DFT results

| compound | space group | system | theory | remark | result |
|---|---|---|---|---|---|
| a-HfO2 (6.7 OH/nm²) | - | reaction C5H13O2Si* + H2 → C5H14O2Si + H* at a full inhibitor layer of trimethoxy(propyl)silane (bound by Si(nPr)(OMe)3 + H* → SiC5H13O2* + CH4O; 2.5 per nm²), 1.19 nm² cell, gas at 10 Pa | transition-state theory on r2SCAN+rVV10 | this method missed its lab check on layers' densities and losses; a higher saddle may lie on the way; one patch of a glass that a learned potential made; the loss may only thin the layer; the reference surface relaxed to a lower form | log10 of the net rate per site in s⁻¹, ignoring competing reactions (150 °C) -21.3; log10 of the net rate per site in s⁻¹, ignoring competing reactions (250 °C) -16.9; log10 of the net rate per site in s⁻¹, ignoring competing reactions (350 °C) -13.9; log10 of the net rate per site in s⁻¹, ignoring competing reactions (450 °C) -11.8 |
| TiN | Fm-3m | randomly placed C atoms on N sites, 5.8 per 100 lattice sites, or 12% of the N sites | GGA-PBEsol | - | typical distance from C to the nearest C 2.99 Å; typical distance from C to the nearest N 2.98 Å; typical distance from C to the nearest Ti 2.09 Å; typical distance from N to the nearest N 2.97 Å; typical distance from N to the nearest Ti 2.10 Å; typical distance from Ti to the nearest Ti 2.97 Å |
| reaction of adsorbed CoCl with adsorbed H to give adsorbed Co and adsorbed HCl on the Si-terminated (111) surface of CoSi2 | - | - | harmonic transition-state theory on RPBE//rev-vdW-DF2 | - | log10 of the forward rate constant in s⁻¹ (200 °C, per site at unit coverages) 1.2; log10 of the forward rate constant in s⁻¹ (300 °C, per site at unit coverages) 3.4; log10 of the forward rate constant in s⁻¹ (400 °C, per site at unit coverages) 5.0; log10 of the backward rate constant in s⁻¹ (300 °C, per site at unit coverages) 9.4 |
| an isolated pair of neutral N and Tc atoms | - | lowest electronic state found, spin-unrestricted | scalar-relativistic r2SCAN | - | net number of unpaired spins (1 Å apart) 2; net number of unpaired spins (1.1 Å apart) 2; net number of unpaired spins (1.2 Å apart) 2; net number of unpaired spins (1.3 Å apart) 2; net number of unpaired spins (1.4 Å apart) 2 |
| wurtzite zinc monoxide | - | H–vacancy complex (H_i–V_O), net spin 1 μB at charge +2 and 0 μB at charge +1, in a metastable form at charge +1 | DD-r2SCAN + one-dimensional multiphonon theory with HSE06 coupling | one charge is never the lowest (negative U); the pair isn't bound at some charges; from an extrapolated curve; other routes probably dominate; such values missed their lab check badly, and real capture can be far faster | direct multiphonon capture cross-section at 300 K (hole capture at charge +1) 2.7e-20 cm² |
| H-covered Si(001)-2×1 with unrebonded SB steps | - | reaction SnCl4(g) + H* → SnCl3* + HCl(g) (exchange with a surface group; the two bonds swap partners) at a surface Si atom at a step's edge, 4.73 nm² cell | transition-state theory on r2SCAN+rVV10 | not checked against measurements | log10 of the rate of crossing the barrier in s⁻¹ (from the gas at 1 Torr, per free site, 400 °C) -7.3; log10 of the rate of crossing the barrier in s⁻¹ (from the gas at 1 Torr, per free site, 600 °C) -5.1; log10 of the rate of crossing the barrier in s⁻¹ (from the gas at 1 Torr, per free site, 800 °C) -3.6; log10 of the rate of crossing the barrier in s⁻¹ (from the gas at 1 Torr, per free site, 1000 °C) -2.5; log10 of the rate constant of crossing the barrier in s⁻¹ (from the adsorbed state, 400 °C) 1.6; log10 of the rate constant of crossing the barrier in s⁻¹ (from the adsorbed state, 600 °C) 4.2 |
| Ru(cyclo[C(CHCH3)CHCHCHCHCH])(CH2CHCHCH2) adsorbed on Ru(10-11) | - | - | r2SCAN+rVV10//rev-vdW-DF2 | the same calculation in rev-vdW-DF2 missed its lab check; a bond is so stretched that an adsorbate may be little more than its pieces | formation energy (against Ru(s), CH4(g) and H2(g)) 9.01 eV |
| molybdenum monophosphide | P-6m2, hexagonal | freestanding 1.11 nm thick membrane with (0001) surface orientation, made, 7 atomic layers, both faces Mo-terminated, with 5.5 F atoms/nm² adsorbed in an ordered layer on the top face | PBEsol on rescaled r2SCAN geometries | functionals differ widely on its moments | density of states at the Fermi level (per atom of the conductor) 0.950 states/(eV atom) |
| greenockite (cadmium monosulfide) | - | W in an interstitial position (W_i), in the growth that favours it most, with chemical potentials relative to the elements of 0 eV for W | r2SCAN+rVV10 with HSE06 band edges | a lower state may be missing; an unsure finite-size correction; not checked against measurements | formation energy with Fermi level at valence band top (charge +5) 1.07 eV; formation energy with Fermi level at valence band top (charge +4) 0.88 eV; formation energy with Fermi level at valence band top (charge +3) 0.54 eV; formation energy with Fermi level in mid gap 3.88 eV |
| O-atom loss on electron ionization of gaseous SeOF2 (products: SeF2⁺ + O + 2 e⁻) | - | - | CCSD(T)//ωB97X-D3(BJ) | not checked against measurements | thermochemical threshold energy at 0 K 14.41 eV |
| indium gallium zinc oxide | P2/m, monoclinic | N–Al complex (N_O–Al_Zn), Ga and Zn ordered in rows, charge 0, on the O site with 2 Ga at 1.89 to 1.90 Å and 2 Zn at 1.99 to 2.34 Å | r²SCAN | - | Bader charge of O (mean over 3 atoms 2.1 Å from the defect's centre) -1.44 e; Bader charge of Ga (mean over 2 atoms 2.4 Å from the defect's centre) 1.81 e; Bader charge of Zn (one atom 2.4 Å from the defect's centre) 1.25 e; Bader charge of O (one atom 2.9 Å from the defect's centre) -1.38 e; Bader charge of O (mean over 2 atoms 3.4 Å from the defect's centre) -1.30 e; Bader charge of O (mean over 2 atoms 3.5 Å from the defect's centre) -1.30 e |
| gas-phase dissociative ionization e⁻ + ZnEt(OtBu) → ZnEt + OtBu⁺ (rearranged) + 2 e⁻ | - | - | ωB97M-V//ωB97X-D3(BJ) | not checked against measurements | thermochemical threshold energy at 0 K 9.61 eV |
| rutile SnO2 | P42/mnm | Ga on Sn's site, charge 0, spin 1/2, about C2v symmetry, nucleus: Sn with 6 O at 2.05 to 2.09 Å, 4.75 Å from the atom with the most spin | DD-PBE0 on HSE06 geometries | the isotropic part lacks core polarization | isotropic ¹¹⁹Sn hyperfine coupling a 11.5 MHz; axial ¹¹⁹Sn hyperfine coupling b (A∥ = a + 2b) 0.45 MHz |
| the gas-phase dissociation SiH(OH)2⁻ → Si(OH)2 + H⁻ | - | - | ωB97M-V//ωB97X-D3(BJ) | not checked against measurements | dissociation energy at 0 K 2.00 eV |
| trifluoroacetylacetone (enol) adsorbed on bare Cu(111) | - | coverage 1.14 per nm², intact | r2SCAN+rVV10 | - | shortest nonbonded distance from adsorbate O to surface Cu 2.72 Å |
| gas-phase dissociation SeH(OMe) → Se(OMe) + H | - | - | PBE0-D3(BJ)//ωB97X-D3(BJ) | not checked against measurements | bond dissociation energy at 0 K 2.87 eV |
| adsorbate-free Co(0001) | - | F atom (bonded to 3 Co of the surface; one of 2 alike) of reacted F2 (split into 2 × F (on Co)), coverage 1.19 per nm² | r2SCAN ΔSCF on r2SCAN+rVV10 geometries | not checked against measurements; other products may be lower | core-level F 1s binding-energy shift (relative to F bonded to F in gaseous F2, after adding the adsorbate-free surface's work function) -7.99 eV; initial-state part of the F 1s shift (relative to F bonded to F in gaseous F2, after adding the adsorbate-free surface's work function) -3.06 eV; final-state (screening) part of the F 1s shift (relative to F bonded to F in gaseous F2, after adding the adsorbate-free surface's work function) -4.93 eV |
| α-cristobalite SiO2(101) at a single-silanol coverage of 4.9 groups/nm² | - | etch step (*O)2SiF2 + CHF3(g) → (*O)SiF3 + *OCHF2 (CHF3 breaking the Si-O back bond; once the site has reacted with 1 HF), 1.63 nm² cell | transition-state theory on HSE06-D3(BJ)//r2SCAN+rVV10 with a ωB97M-V cluster correction | r2SCAN+rVV10 missed its lab check on barriers | log10 of the rate of crossing the barrier in s⁻¹ (from the gas at 1 Torr, per free site, 25 °C) -37.4; log10 of the rate of crossing the barrier in s⁻¹ (from the gas at 1 Torr, per free site, 250 °C) -20.8; log10 of the rate of crossing the barrier in s⁻¹ (from the gas at 1 Torr, per free site, 600 °C) -11.7; log10 of the rate constant of crossing the barrier in s⁻¹ (from the adsorbed state, 25 °C) -30.3; log10 of the rate constant of crossing the barrier in s⁻¹ (from the adsorbed state, 250 °C) -12.3 |
| oxygen-deficient Ga-doped rutile TiO2 (2 Ti-site Ga and 1 O vacancy in 24 f.u.) | - | lowest arrangement found, stress-free, space group Amm2 | GGA-PBEsol | not checked against measurements; its symmetry isn't settled | lowest zone-center optical phonon (71-atom cell, no LO-TO splitting) 7 cm-1; highest zone-center optical phonon (71-atom cell, no LO-TO splitting) 862 cm-1 |
| polar orthorhombic (Pca21) ZrO2 with Nb on 12.5% of the cation sites and compensating vacancies on 3.12% of the cation sites | - | stress-free, one quasi-random Zr27Nb4O64 cell | DFT-LDA | not checked against measurements | mean optical permittivity 5.66 |
| (2×2) phase of fcc-site O on Ir(111) at 1/4 ML coverage | - | Al atom (bonded to 2 C and Cl, and to O of the surface) of intact adsorbed AlMe2Cl, coverage 0.98 per nm² | r2SCAN ΔSCF on r2SCAN+rVV10 geometries | not checked against measurements; at best metastable, as a reacted form is lower | core-level Al 2p3/2 binding-energy shift (relative to Al bonded to 2 C and Cl in gaseous AlMe2Cl, after adding the adsorbate-free surface's work function) -2.17 eV; initial-state part of the Al 2p3/2 shift (relative to Al bonded to 2 C and Cl in gaseous AlMe2Cl, after adding the adsorbate-free surface's work function) -0.12 eV; final-state (screening) part of the Al 2p3/2 shift (relative to Al bonded to 2 C and Cl in gaseous AlMe2Cl, after adding the adsorbate-free surface's work function) -2.05 eV |
| Mo((CH3)3CN)2(NH3) adsorbed on Mo/N-terminated β-Mo2N(001) | - | - | rev-vdW-DF2 | this method missed its lab check; the program warned about an electronic state | formation energy (against Mo(s), CH4(g), NH3(g) and H2(g)) 2.72 eV |
| two-atom system of uncharged Sn and Re in free space | - | lowest electronic state found, spin-unrestricted | scalar-relativistic r2SCAN | - | expectation value of S² (1.5 Å apart) 1.04; expectation value of S² (1.6 Å apart) 3.80; expectation value of S² (1.8 Å apart) 3.79; expectation value of S² (2 Å apart) 3.84; expectation value of S² (2.2 Å apart) 4.01; expectation value of S² (2.4 Å apart) 4.38 |
| SiO* → O* + Si* on the Si-terminated (110) surface of Mo3Si | - | - | rev-vdW-DF2 | not checked against measurements | reaction energy (each species adsorbed separately) 0.15 eV |
| H interstitial in an amorphous Ga-Zn mixed oxide (Ga:Zn = 1:2 by moles of metal) | - | mean over sites | HSE06 + transition-state theory with r2SCAN prefactors | a learned potential made the glass; not checked against measurements | log10 of the lowest-barrier hop's rate per second (charge +1, the proton moves to another O, at 100 °C) 6.0; log10 of the lowest-barrier hop's rate per second (charge +1, the proton moves to another O, at 250 °C) 8.0; log10 of the lowest-barrier hop's rate per second (charge +1, the proton moves to another O, at 400 °C) 9.1 |
| the reaction AlF2* → AlF* + F* on Al/Co-terminated CoAl(110) | - | - | r2SCAN+rVV10//rev-vdW-DF2 | this method puts whole depositions too far uphill; the slab's lower magnetic state isn't used | reaction energy (each species adsorbed separately) 0.42 eV |
| Si0.5Ge0.5(100)-(2×1):H surface (initially one H per dimer atom) with HCl added at a coverage of 4.9 nm⁻² | - | recoil ejection of GeH2 from the surface, kick along the outward normal to the group GeH2 as a whole, which has 1 Ge-Si and 1 Ge-Ge bonds to the surface and whose Ge lies 3.36 Å below the highest atom, 1.22 nm² cell at 0 K | r2SCAN+rVV10 on r2SCAN geometries | not checked against measurements | frozen-atom removal energy (to take neutral GeH2 far away with every atom frozen) 4.64 eV |
| GaN (wurtzite), Sr content 8.33% and Sn content 8.33% of cation sites | - | stress-free, one quasi-random Ga40Sr4Sn4N48 cell, lowest unconstrained path found for polarization reversal in 48 formula units | HSE06 on r2SCAN+rVV10 geometries | - | computed band gap (at the transition state) 2.00 eV |
| V_O defect in amorphous In-Ga-Zn oxide, In/Ga/Zn = 10/1/1 | - | 177-atom sample no. 4 | HISS + transition-state theory with r2SCAN prefactors | a learned potential made the glass; not checked against measurements; a lower path may be missing | activation energy of the defect's diffusivity (charge +2, 100 to 400 °C) 1.33 eV; log10 of the diffusivity's Arrhenius prefactor in cm²/s (charge +2, 100 to 400 °C) -1.9 |
| SiClF2(ads) → SiF2(ads) + Cl(ads) on Ni-terminated δ-Ni2Si(100) (axes b < a < c) | - | - | optB88-vdW//rev-vdW-DF2 | not checked against measurements | reaction energy (each species adsorbed separately) 0.18 eV |
| gas-phase dissociative electron attachment e⁻ + Al(NMe2) → Al⁻ + NMe2 | - | - | r2SCAN-D4//ωB97X-D3(BJ) | not checked against measurements | thermochemical threshold energy at 0 K 2.95 eV |
| two-atom system of uncharged Al and Cl in free space | - | lowest electronic state found, relative to the separate atoms | scalar-relativistic MP2 | not checked against measurements | interaction energy (1.5 Å apart) 2.418 eV; interaction energy (1.6 Å apart) -0.840 eV; interaction energy (1.8 Å apart) -4.146 eV |